First-principles data

According to HSE06 on r2SCAN geometries, a Ga atom (bonded to 4 O; 3.99 Å from the defect) at interstitial H (charge +1; as a hydroxyl; nearest metals Ga at 2.3 Å, Ga at 2.6 Å, Ga at 2.7 Å, Ga at 2.7 Å and Ga at 2.9 Å) in amorphous Ga2O3 (a-Ga2O3) (remark: such values missed their lab check; a learned potential made the glass) has a ⁷¹Ga QCC (C_Q) of 7.7 MHz.